Calculated properties

α-AlF₃(011̄2) plus one AlF₃ unit, ligand transfer F* + GeCl4 → Cl* + GeFCl3, which hands Cl to the added Al atom (originally bonded to 5 F), 1.92 nm² cell by r2SCAN+rVV10 => chlorine-aluminum distance in the transition-state geometry, for the bond that forms 2.16 Å, germanium-fluorine distance in the transition-state geometry, for the bond that forms 1.86 Å, Ge-Cl separation at the saddle point (bond broken in the reaction) 3.04 Å, F-Al separation at the saddle point (bond broken in the reaction) 1.88 Å, ω_imag at the TS, lower bound on its absolute value 45 cm^-1